DFT results

| Compound | Symmetry | Case | Method | Remark | Result |
|---|---|---|---|---|---|
| orthorhombic TiSi2 (titanium disilicide) | Fddd | substitutional Pt impurity at the Si site (Pt(Si)), a < b < c | RPBE | not checked against measurements | formation energy relative to that of Pt's most stable site (extreme Ti-rich limit, where a native defect costs no energy) 0.00 eV; formation energy relative to that of Pt's most stable site (extreme Si-rich limit, where a native defect costs no energy) 3.71 eV; formation energy relative to that of Pt's most stable site (chemical potentials midway between their two extremes) 1.18 eV |
| CH3CC/IrSi(011), Si-terminated, axes b < a < c | - | - | RPBE//rev-vdW-DF2 | the same calculation in rev-vdW-DF2 missed its lab check | formation energy (against CH4(g) and H2(g)) 4.41 eV |
| the reactant complex of the gas-phase ligand exchange WOF4 + SiH2Cl2 → WOClF3 + SiH2ClF | - | singlet | PW6B95-D3(BJ)//ωB97X-D3(BJ) | not checked against measurements | enthalpy at 298 K relative to the separated reactants -28.9 kJ/mol |
| gas-phase dissociation 4-MeOC6H4NH2⁺ → C7H8NO (SMILES COc1ccc([NH])cc1) + H⁺ | - | parent molecule: 4-methoxyaniline | ωB97M-V//ωB97X-D3(BJ) | not checked against measurements | dissociation energy at 0 K 10.24 eV |
| interstitial O in amorphous In-Ga-Zn oxide (In:Ga:Zn = 3:1:1) | - | at a site where it rests at charge 0 as a peroxide ion, with O bonded to Ga at 1.95 Å, Zn at 2.14 Å, In at 2.30 Å, and O bonded to Zn at 2.09 Å, In at 2.26 Å, In at 2.43 Å, Fermi level at the conduction band minimum, against ½O2 | r²SCAN | a learned potential made the glass; not checked against measurements, and a related check on crystals missed; a single hole may be bound too weakly; one site in one model; includes a lasting rearrangement of the glass | formation energy (charge -1) 0.48 eV |
| monoclinic HfO2 | P21/c | Bi on Hf's site, charge +1 | r²SCAN | - | Bader charge of O (mean over 3 atoms 2.1 Å from the defect's centre) -1.22 e; Bader charge of O (mean over 2 atoms 2.2 Å from the defect's centre, the lower in value of 2 sorts there) -1.28 e; Bader charge of O (one atom 2.2 Å from the defect's centre, the higher in value of 2 sorts there) -1.23 e; Bader charge of O (one atom 2.3 Å from the defect's centre) -1.30 e; Bader charge of Hf (one atom 3.4 Å from the defect's centre) 2.65 e; Bader charge of Hf (mean over 5 atoms 3.5 Å from the defect's centre) 2.65 e |
| (2×1) Si0.5Ge0.5(100) with one hydrogen atom chemisorbed on each atom of the surface dimers | - | etch step (*Ge)(*GeH)(*Si)SiH + H2O(g) → (*Ge)(*GeH)SiH(OH) + *SiH (H2O breaking the Si-Si back bond), Si site with initial bond lengths Si–H 1.49 Å, Si–Si 2.36 Å, Si–Ge 2.40 and 2.45 Å, cleavage of the 2.36 Å bond, 1.22 nm² surface cell | r2SCAN+rVV10 | this method missed its lab check on barriers; one random arrangement of the alloy | activation barrier (from the adsorbed state) 1.55 eV; transition-state energy (relative to the separated reactants) 1.29 eV; reverse barrier 1.48 eV; overall barrier (largest rise from any state to a later one) 1.55 eV |
| dissociation of adsorbed CH3CHOH into adsorbed CH3CHO and H on Mo(110) | - | - | optB88-vdW//rev-vdW-DF2 | not checked against measurements | reaction energy (each species adsorbed separately) -1.25 eV |
| 4-atom Mo nucleus on low-cristobalite SiO2(101) covered with 4.9 Si-CH3 moieties per nm² | - | most stable configuration found, no reaction with the surface | rev-vdW-DF2 | the same calculation in r2SCAN+rVV10 missed its lab check; rests on an intact structure that is metastable against reacting with the surface; a cluster changed between flat and heaped in this method | binding energy per atom against isolated adatoms (positive if bound) 2.95 eV; energy to detach one atom as an isolated adatom 4.73 eV; energy to split into adsorbed clusters of 2 and 2 atoms 3.05 eV |
| *Ir(CH2CHCH2)(CO)3 + *O → *Ir(CH2CCH2)(CO)3 + *OH on Ir(111) | - | - | harmonic transition-state theory on RPBE//rev-vdW-DF2 | the barrier may be far too high, as the path may not begin at the reactant's lowest pose | log10 of the backward rate constant in s⁻¹ (300 °C, per site at unit coverages) -1.8 |
| gas-phase dissociative electron attachment e⁻ + V(OiPr)2 → V(OiPr) + OiPr⁻ | - | - | PBE0-D3(BJ)//ωB97X-D3(BJ) | not checked against measurements | thermochemical threshold energy at 0 K 3.06 eV |
| vacant O site in a stack of non-crystalline Ta2O5 between TiN(001) contacts with 5.2×10¹⁴ more O atoms per cm² | - | 1.9 Å from the terminating plane of the electrode at interface 2, local bonding 1 Ta + 1 Ti, density per area 8.6×10¹³ cm⁻² | LAK | one site in one model; only metastable here; only its sign was checked against measurements | shift of the electron barrier (positive if the effective work function rises) -0.24 eV |
| NbAl3 | I4/mmm | (001) surface, outer planes as cut: Al2/AlNb/Al2/AlNb at depths of 0.0/2.2/4.3/6.5 Å, axes: 3.8 × 3.8 × 8.6 Å | RPBE//rev-vdW-DF2 | not checked against measurements | surface energy (at mid-range chemical potentials) 1.73 J/m² |
| bixbyite In2O3 | Ia-3 | interstitial Au | r²SCAN | - | Bader charge of the Au atom (defect charge +4) 1.14 e; Bader charge of the Au atom (defect charge +2) 0.62 e; Bader charge of the Au atom (defect charge +1) 0.37 e |
| gaseous BeF2 | - | name: beryllium difluoride | PBE0-D3(BJ)//ωB97X-D3(BJ) | not checked against measurements | vertical ionization energy 14.73 eV; adiabatic ionization energy 14.57 eV |
| gaseous Rh(MeCp)(C4H6) | - | C4H6: butadiene | ωB97M-V//PBE0-D3(BJ) | - | ground-state spin multiplicity 1 |